r2SCAN+D3(BJ)-ATM run on Ti2IrRh (space group Fm-3m) finished: DOS near EF (about ±0.2 eV) = 1.256 states/eV per atom, average Fermi velocity = 3.411 10⁵ m/s
r2SCAN+SOC run on orthorhombic Ag4Cd2InGa intermetallic (space group Cmmm, orthorhombic) finished: DOS near EF (about ±0.2 eV) = 0.251 states/eV per atom
r2SCAN run on orthorhombic molybdenum vanadium silicide (Mo2VSi6) (space group C222, orthorhombic) finished: DOS near EF (about ±0.2 eV) = 0.294 states/eV per atom
PBEsol+SOC run on ScSnTe (space group P4/nmm), at 2 GPa finished: DOS near EF (about ±0.2 eV) = 0.502 states/eV per atom
PBEsol run on MnSi2 (space group P6422) finished: DOS near EF (about ±0.2 eV) = 0.388 states/eV per atom, spin polarization around the Fermi energy = 76.51 %, modulus of rigidity (Hill average) = 107.2 GPa, Hill Young's modulus EH = 274.3 GPa, C11 = 387.5 GPa, C12 = 87.79 GPa
rev-vdW-DF2 run on tetragonal zirconium niobium gallium antimonide (ZrNbGa2Sb2) (space group P4mm, tetragonal) finished: DOS near EF (about ±0.2 eV) = 0.618 states/eV per atom
r2SCAN run on tetragonal CuAl intermetallic (space group P4_2/mmc, tetragonal), cell parameters taken from AgAl finished: DOS near EF (about ±0.2 eV) = 0.306 states/eV per atom
PBEsol run on rhombohedral lanthanum nickel silicide (LaNiSi2) (space group R-3m, rhombohedral) finished: DOS near EF (about ±0.2 eV) = 0.403 states/eV per atom, average Fermi velocity = 5.280 10⁵ m/s, unscreened plasma energy averaged over polarisation directions = 4.251 eV, free-carrier plasma energy in the ab plane = 4.478 eV, unscreened plasma frequency along c = 3.757 eV, orientation-averaged ρλ product = 15.33 10⁻¹⁶ Ω m²